Formula, Space group, Case, Theory, Volume [Å3/atom]
Ga2 La1 P3, P3m1, -, r2SCAN+rVV10, 22.6
Ge1 Sb2 Se5, P21/c, no spin, r2SCAN+rVV10, 28.3
Fe1 Mg2 O6 Ru1, R3, -, r2SCAN+U, 10.2
CsLiMgH4, P21, -, r2SCAN, 15.6
Be1 N4 V3, P63mc, -, r2SCAN, 8.3
Fe3 Ta1 V1 Y1, R3m, -, PBEsol, 14.1
Ga1 Hf1 O5 Sc1, Cc, -, r2SCAN, 11.3
C1 O2 Ti2, Pmn21, -, r2SCAN+rVV10, 10.3
Ge1 Hf6 V2, P1, -, r2SCAN, 19.5
In1 N1 Ta1, I4/mmm, -, r2SCAN, 15.3
Ca1 Si2 Sr4, C2/m, -, r2SCAN, 35.4
Mg1 Ni2 Pd9 Te2, P4mm, -, r2SCAN, 16.0
Ca2 Ta1 Te4, P-1, -, r2SCAN, 31.7
GaAlP2, P-4m2, -, r2SCAN, 20.4
Ga1 Si5, Pmma, -, r2SCAN, 19.8
Ca1 Ga2 Te6 W1, P-1, -, r2SCAN, 34.1